Computed values

C12H13N3O4S (P-1)
functional: r²SCAN+rVV10
nearest neighbours (H–N): 1.02 Å
nearest neighbours (C–H): 1.08 Å
nearest neighbours (C–O): 1.22 Å
nearest neighbours (O–N): 1.23 Å
nearest neighbours (C–N): 1.33 Å
nearest neighbours (C–C): 1.38 Å

Ga2Cr4O9 (P-3c1)
functional: r²SCAN+U
nearest neighbours (Ga–O): 1.94 Å
nearest neighbours (Cr–O): 1.96 Å